At the DFT-r2SCAN level, chalcopyrite CuGaSe2 (space group I-42d) shows a normalized first moment of the occupied Se 4p projected density of states about the VBM of -3.90 eV. According to r²SCAN+rVV10, ZrTiSe4 (space group C2/m) has a calculated band gap of 0.06 eV. According to r²SCAN+SOC, NaGaSn2Br6 (space group R3) has a SOC-induced valence-band spin splitting of 23 meV, a k-linear spin-splitting coefficient of the valence band of 0.34 eV Å, a conduction-band spin splitting Δ_c of 180 meV and a conduction band spin splitting parameter α_c of 0.88 eV Å. At the DFT-r2SCAN level, Cu3Sn4 (space group C2/m) shows a mean Cu Bader volume of 14.5 Å3 and a mean Sn Bader volume of 23.6 Å3. At the DFT-r2SCAN level, LaNi4Si (space group Cmmm) shows a (ρλ)_max (worst transport axis) of 17.5 ×10⁻¹⁶ Ω m². At the DFT-r2SCAN level, ScNi2Sn (space group P6_3/mmc) shows an elastic stiffness C11 of 237 GPa, an elastic stiffness C12 of 108 GPa, an elastic stiffness C13 of 81.8 GPa, an elastic stiffness C33 of 184 GPa and an elastic stiffness C44 of 52.1 GPa. At the r²SCAN+rVV10 level, Tl2ThAs2O6 (space group C2/m) shows a principal component of the electric field gradient at the arsenic site of -25.6 ×10²¹ V/m², an As quadrupolar asymmetry parameter η_Q of 0.01, an absolute value of the nuclear quadrupole coupling constant of arsenic of 193 MHz and a highest ν_NQR(As) of 96.4 MHz. At the DFT-r2SCAN level, Ta2WCu (space group P4/mmm) shows a principal component of the electric field gradient at the copper site of -0.63 ×10²¹ V/m², a Cu quadrupolar asymmetry parameter η_Q of 0.00, an absolute value of the nuclear quadrupole coupling constant of copper of 3.36 MHz and a highest ν_NQR(Cu) of 1.68 MHz. According to r²SCAN+rVV10, Rb2CeSc2Se6 (space group C2/m) has a mean Rb Bader volume of 28.9 Å3, a mean Ce Bader volume of 19.2 Å3, a mean Sc Bader volume of 10.9 Å3 and a mean Se Bader volume of 37.3 Å3. At the r²SCAN+U level, Nb4VO12 (space group P1) shows a m*_DOS (electrons) of 3.6 m₀, an electron effective density of states (Nc) at 300 K of 1.7e+20 cm^-3, a separation between the lowest conduction band and the next one of the same spin of 0.20 eV, an energy separation to the opposite-spin conduction band minimum of 0.37 eV, a hole effective mass m_p* of 16 m₀ and a hole DOS mass m_dh of 10 m₀. At the r²SCAN+rVV10 level, C14H12F3NO4 (space group P-1) shows a m_h* (7° from b*) of 9.1 m₀ and an effective hole mass along a direction 16° from the a axis of 16 m₀. At the DFT-r2SCAN level, Sc2PtIn8 (space group P4/mmm) shows a plasma frequency ω_p of 4.58 eV, a root-mean-square Fermi velocity of 6.83 ×10⁵ m/s, a figure of merit ρ_0λ of 17.2 ×10⁻¹⁶ Ω m², a minimum plasma frequency of 3.14 eV, a ħω_p (max) of 5.15 eV and a resistivity–mean free path product along the best axis of 14.1 ×10⁻¹⁶ Ω m². According to r²SCAN+U, SrCuZnF6 (space group C2) has a principal component of the electric field gradient at the strontium site of -2.90 ×10²¹ V/m², a Sr quadrupolar asymmetry parameter η_Q of 0.17, an absolute value of the nuclear quadrupole coupling constant of strontium of 21.4 MHz, a highest ν_NQR(Sr) of 3.56 MHz, a principal component of the electric field gradient at the copper site of 29.5 ×10²¹ V/m² and a Cu quadrupolar asymmetry parameter η_Q of 0.00. According to DFT-r2SCAN, LiSm2IrO6 (space group P21/c) has a modulus of elasticity in shear of 60.4 GPa, a modulus of elasticity of 157 GPa, a Poisson ratio (ν) of 0.30, a crystallographic density D_x of 8.43 g/cm3, a bulk modulus of 131 GPa and an elastic anisotropy (universal index) of 0.43. According to DFT-r2SCAN, LaNpO5 (space group C2/c) has an energy difference between the first and second conduction bands of 0.00 eV, a hole effective mass m_p* of 1.5 m₀, a hole DOS mass m_dh of 4.0 m₀, an effective density of states at the valence band edge at 300 K of 2e+20 cm^-3 and a ΔE(VB1–VB2) of 0.00 eV. At the r²SCAN+U level, La2CrO5 (space group Pnma) shows an elastic stiffness C11 of 173 GPa, an elastic stiffness C12 of 89.5 GPa, an elastic stiffness C13 of 83.3 GPa, an elastic stiffness C22 of 234 GPa, an elastic stiffness C23 of 81.4 GPa and an elastic stiffness C33 of 144 GPa. At the r²SCAN+rVV10 level, Fr2NaAsBr6 (space group Fm-3m) shows a formation enthalpy of -1.39 eV per atom. At the DFT-r2SCAN level, IrPt3Zn4 (space group P4/mmm) shows an Ir-5d N(E_F) per eV per Ir atom of 0.90, a Pt-5d N(E_F) per eV per Pt atom of 0.18 and a Zn-3d N(E_F) per eV per Zn atom of 0.013. At the r²SCAN+rVV10 level, ordered Cd0.5Zn0.5SnAs2 (space group I-4) shows a B/G of 2.04, a P-wave velocity V_P of 4.24 km/s, a shear-wave speed c_s of 2.31 km/s, an average speed of sound of 2.58 km/s, a Debye temperature T_D of 257 K and a minimum lattice thermal conductivity of 0.56 W/m·K. According to r²SCAN+rVV10, ordered MoSe1.5S0.5 (space group P3m1) has a principal component of the electric field gradient at the sulfur site of -5.50 ×10²¹ V/m², a S quadrupolar asymmetry parameter η_Q of 0.00, an absolute value of the nuclear quadrupole coupling constant of sulfur of 9.23 MHz and a highest ν_NQR(S) of 4.61 MHz. At the r²SCAN+rVV10 level, Sc5Te6 (space group C2/m) shows an elastic stiffness C11 of 104 GPa, an elastic stiffness C12 of 26.6 GPa, an elastic stiffness C13 of 39.3 GPa, an elastic stiffness C22 of 104 GPa, an elastic stiffness C23 of 38.0 GPa and an elastic stiffness C33 of 91.2 GPa. At the r²SCAN+U+rVV10 level, Cd5Mn3Cl16 (space group Cm) shows a first-neighbor distance r(Mn–Cl) of 2.54 Å and a first-neighbor distance r(Cd–Cl) of 2.60 Å. According to DFT-r2SCAN, Ca6MgPd2 (space group Immm) has an avg. Bader charge (Ca) of 1.14 e, an avg. Bader charge (Mg) of -1.65 e and an avg. Bader charge (Pd) of -2.61 e. According to DFT-r2SCAN, VRuIr2 (space group P4/mmm) has an interband ε_2 at 0.5 eV of 66, an interband ε_2 at 0.75 eV of 53, an interband ε_2 at 1 eV of 66, an interband ε_2 at 1.25 eV of 70, an interband ε_2 at 1.5 eV of 57 and an interband ε_2 at 2 eV of 43.